Simulation summary

Compound	Space group	Case	Functional	Result
Si<sub>2</sub>O<sub>3</sub>ClF	P3, trigonal	-	r2SCAN+rVV10	exfoliation energy (E<sub>exf</sub>) 6.5 meV/Å²
orthorhombic sodium hydroxide	-	-	r2SCAN+rVV10	exfoliation energy (E<sub>exf</sub>) 19.3 meV/Å²
tellurobismuthite (bismuth(III) telluride)	-	-	r2SCAN+rVV10	exfoliation energy (E<sub>exf</sub>) 18.8 meV/Å²
zirconium nitride bromide	R-3m, rhombohedral	-	r2SCAN+rVV10	exfoliation energy (E<sub>exf</sub>) 16.1 meV/Å²
2H-lead(II) iodide	-	-	vdW-DF-cx	exfoliation energy (E<sub>exf</sub>) 12.8 meV/Å²
cupric chloride	C2/c, monoclinic	-	r2SCAN+rVV10	exfoliation energy (E<sub>exf</sub>) 5.6 meV/Å²
BOF	Pca21	orbitals: B F O	r2SCAN+D4	exfoliation energy (E<sub>exf</sub>) 10.2 meV/Å²; B s-projected share of the highest occupied states of the isolated monolayer 0.0 %; B p contribution to the monolayer valence band maximum 1 %; F s-projected share of the highest occupied states of the isolated monolayer 0.0 %; F p contribution to the monolayer valence band maximum 14 %; O s-projected share of the highest occupied states of the isolated monolayer 1 %
Y<sub>2</sub>CI<sub>2</sub>	R-3m, rhombohedral	-	r2SCAN+rVV10	exfoliation energy (E<sub>exf</sub>) 16.1 meV/Å²
palladium dioxide	P-3m1, trigonal	-	vdW-DF-cx	exfoliation energy (E<sub>exf</sub>) 21.5 meV/Å²
MgSiF<sub>6</sub>·2H<sub>2</sub>O	P-1, triclinic	-	r2SCAN+rVV10	exfoliation energy (E<sub>exf</sub>) 22.9 meV/Å²
LiCN	P4/nmm	-	rev-vdW-DF2	exfoliation energy (E<sub>exf</sub>) 26.3 meV/Å²
Mg(BF<sub>4</sub>)(HF<sub>2</sub>)	Cmme, orthorhombic	orbitals: B F H Mg	r2SCAN+rVV10	exfoliation energy (E<sub>exf</sub>) 12.6 meV/Å²; B s-projected share of the highest occupied states of the isolated monolayer 0.0 %; B p contribution to the monolayer valence band maximum 0.0 %; F s-projected share of the highest occupied states of the isolated monolayer 0.0 %; F p contribution to the monolayer valence band maximum 99 %; H s-projected share of the highest occupied states of the isolated monolayer 0.0 %
MoTe2	P31m	-	r2SCAN+D4	exfoliation energy (E<sub>exf</sub>) 17.7 meV/Å²
LiMnRuBr<sub>6</sub>	P312, trigonal	-	r2SCAN+U+rVV10	exfoliation energy (E<sub>exf</sub>) 12.6 meV/Å²
molybdenum(VI) dichloride dioxide	Fmm2, orthorhombic	-	vdW-DF3-opt2	exfoliation energy (E<sub>exf</sub>) 11.4 meV/Å²
WTe2	R3m	-	r2SCAN+D4	exfoliation energy (E<sub>exf</sub>) 19.0 meV/Å²
YOBr	P4/nmm	orbitals: Br O Y	r2SCAN+D4	exfoliation energy (E<sub>exf</sub>) 12.9 meV/Å²; Br s-projected share of the highest occupied states of the isolated monolayer 0.0 %; Br p contribution to the monolayer valence band maximum 54 %; O s-projected share of the highest occupied states of the isolated monolayer 0.0 %; O p contribution to the monolayer valence band maximum 44 %; Y s-projected share of the highest occupied states of the isolated monolayer 0.0 %
tin hypothiodiphosphate	P-1, triclinic	-	r2SCAN+rVV10	exfoliation energy (E<sub>exf</sub>) 15.3 meV/Å²